DFT results

We ran r²SCAN on Sr2EuNb4O8Te [P21/m] (remark: the magnetic order is undecided) and found that its largest atomic moment is 6.65 μB, its magnetisation is 0.33 T and its lead of parallel spins over the best other order is 0.0 meV per magnetic atom.

When tetragonal aluminum arsenate [I-4] is calculated with r²SCAN, the lattice thermal conductivity along a at 300 K by the Boltzmann equation in r2SCAN is 8.55 W/(m K), the lattice thermal conductivity along b at 300 K by the Boltzmann equation in r2SCAN is 8.55 W/(m K), the lattice thermal conductivity along c at 300 K by the Boltzmann equation in r2SCAN is 5.76 W/(m K), the free path beyond which half of the heat is carried at 300 K by the Boltzmann equation in r2SCAN is 15.0 nm, the mean lattice thermal conductivity with one isotope of each element at 300 K by the Boltzmann equation in r2SCAN is 7.63 W/(m K) and the share of the heat-carrying phonons' scattering that is by four-phonon collisions at 300 K by the Boltzmann equation in r2SCAN is 42.3 %.

When tetragonal MgGa2SnAs4 [I-4] is calculated with HSE06, the calculated band gap is 0.98 eV.

Experiment gives SiC (hexagonal, P63mc) a mean surface energy of 3 J/m². When the (310) face of orthorhombic silicon carbide [Pbca] is calculated with r²SCAN, the surface energy is 2.78 J/m².

We ran r²SCAN on tetragonal Sc4ZrAu5 [P4/m] and found that its calculated band gap is 0.00 eV.

We ran r2SCAN+rVV10 on Cs5SnAs2P [P21/c] (temperature: 300) and found that its lattice thermal conductivity along c at 300 K by the Boltzmann equation in r2SCAN is 0.22 W/(m K).

When trigonal Ta4Be2C5 [P-3m1] (start: r²SCAN) is calculated with G0W0@r2SCAN, the lifetime of electrons at 2 eV by G0W0 is 10.9 fs, the inelastic mean free path of electrons at 2 eV by G0W0 is 5.7 nm, the lifetime of holes at 2 eV by G0W0 is 14.7 fs, the inelastic mean free path of holes at 2 eV by G0W0 is 7.9 nm and the inelastic mean free path of electrons at 5 eV by G0W0 is 1.5 nm.

When β-ruthenium tetraphosphide (temperature: 600, bands: hse06, carriers: holes, doping: 19) is calculated with r2SCAN's bands fitted to HSE06's (with spin-orbit coupling), the band gap of the bands used, in HSE06 with spin-orbit coupling is 1.92 eV.

When rhombohedral Lu6IrO12 [R-3] is calculated with r²SCAN, the volume is 12.7 Å³ per atom.

We ran r2SCAN with independent particles and HSE06's gap, at 589 nm on tetragonal NaInBr2 [I41/amd] and found that its birefringence at 589 nm, if that lies below the direct gap is 0.447 and its refractive index at 589 nm, if that lies below the direct gap is 2.46.

We ran r²SCAN on orthorhombic Bi2SeS2 [Pnma] and found that its magnetic moment is 0.00 μB per atom.

We ran r²SCAN on Cs4Hg3Zn3Ge2Se12 [C2/c] (temperature: 300) and found that its lattice thermal conductivity along c at 300 K by the Boltzmann equation in r2SCAN is 0.25 W/(m K).

We ran r²SCAN on TlLa2VMo2O12 [P4/nbm] and found that its bulk modulus is 72 GPa.

When rhombohedral Ni5Ti3O12 [R3] is calculated with r2SCANh, the volume is 9.7 Å³ per atom.

We ran r²SCAN on the (100) face of orthorhombic Ho2Al [Pnma] and found that its surface energy is 1.27 J/m².

We ran r²SCAN on orthorhombic BaAg8 [Imm2] and found that its formation energy is -0.06 eV per atom.

We ran r²SCAN on trigonal W2Si3O12 [P321] and found that its density is 4.27 g/cm³, its energy above competing phases is 36 meV/atom and its cohesive energy is 6.42 eV/atom.

We ran r²SCAN on trigonal Ga3Mo4Se10S [P3] and found that its electronic permittivity by r2SCAN is 10.17.

We ran LDA on the (021) surface of Ba3P [C2/m] and found that its work function is 2.42 eV.

We ran r²SCAN on ZrTaN3 [R-3] and found that its density is 8.56 g/cm³, its energy above competing phases is 55 meV/atom and its cohesive energy is 7.07 eV/atom.

When tetragonal zinc cyanamide [I-42d] is calculated with r2SCAN+rVV10, the largest acousto-optic figure of merit for longitudinal sound is 3.42 10⁻¹⁵ s³/kg, the largest Brillouin figure n⁷p²/ρv is 173.4 10⁻⁹ m² s/kg, the change of the mean refractive index with pressure is 8.87 10⁻³ per GPa and the largest stress-optic coefficient is 17.2 per TPa.

We ran r2SCAN+rVV10 on BaIn2P2 [P63/mmc] and found that its formation energy is -0.76 eV per atom.

We ran r²SCAN on orthorhombic EuZnIn [Pnma] and found that its calculated band gap is 0.00 eV.

We ran r2SCAN+U, Reuss's bound at 300 K on hexagonal CuRhO2 [P63/mmc] and found that its Reuss bulk modulus at 300 K by r2SCAN+U is 165.8 GPa.